Computed values

With r²SCAN+rVV10, we obtain for a Pca2_1 HfO2 (011) slab in vacuum (5 cation layers) (polar axis along c, clean surfaces) (remark: this method missed its lab check) a deviation of the cation interplanar spacing d_1,2 from its bulk value (planes indexed from the surface with positive polarization charge) of -22.5 %, a deviation of the cation interplanar spacing d_2,3 from its bulk value (planes indexed from the surface with positive polarization charge) of 10.2 %, a deviation of the cation interplanar spacing d_3,4 from its bulk value (planes indexed from the surface with positive polarization charge) of 5.2 % and a deviation of the cation interplanar spacing d_4,5 from its bulk value (planes indexed from the surface with positive polarization charge) of -13.6 %.

Calculations on a free-standing ZrO2 slab (parent phase: monoclinic P21/c, orientation: (110), cation layers: 8) (with 3 NH in place of 3 O per face in a 39 Å² surface unit cell) with r²SCAN+rVV10 (remark: not checked against measurements) yield a surface relaxation of the metal-layer spacing d_1,2 compared with the bulk crystal (first layer outermost, mean of both surfaces) of -9.9 %, a surface relaxation of the metal-layer spacing d_2,3 compared with the bulk crystal (first layer outermost, mean of both surfaces) of 2.0 %, a surface relaxation of the metal-layer spacing d_3,4 compared with the bulk crystal (first layer outermost, mean of both surfaces) of -2.4 % and a surface relaxation of the metal-layer spacing d_4,5 compared with the bulk crystal (first layer outermost, mean of both surfaces) of 1.5 %.